formula & space group & system & theory & remark & electronic density of states near the Fermi level (within about 0.2 eV) [states/eV per atom] \\
\hline
(100) InAu$_3$Sb$_2$ surface & I4/mmm, No. 139 & d$_{slab}$ = 5.9 Å & BEEF-vdW & doubtful & 0.547 \\